Calculated properties

When the reaction O-H* + Ta(NMe2)5 → O-Ta(NMe2)4* + HNMe2 (Ta(NMe2)5 = pentakis(dimethylamido)tantalum) at a full inhibitor layer of (dimethylamino)trimethylsilane (bound by SiMe3(NMe2) + H* → SiC3H9* + C2H7N; 2.8 per nm²) on amorphous SiO2 with 4.1 OH per 100 Å² of surface (1.45 nm² surface unit cell) is calculated with rev-vdW-DF2//r2SCAN+rVV10 (remark: not checked against measurements; a higher saddle may lie on the way; one patch of a glass that a learned potential made; the slab has a lower form), the transition-state energy (relative to the separated reactants) is 2.79 eV, the activation barrier (from the adsorbed state) is 3.38 eV and the shift of the transition-state energy by the inhibitor (inhibited less uninhibited surface, each at its best site) is 3.88 eV.